formula  symmetry  method  result
C₇H₆AgNO₂  Pna2₁, No. 33  r2SCAN+rVV10  C11 27.7 GPa; C12 11.4 GPa; C13 17.4 GPa; C22 20.8 GPa; C23 14.1 GPa; C33 20.5 GPa
Rh₂AgZn₉  P4/mmm, No. 123  r²SCAN  C11 161 GPa; C12 116 GPa; C13 114 GPa; C33 164 GPa; C44 74.5 GPa; C66 72.8 GPa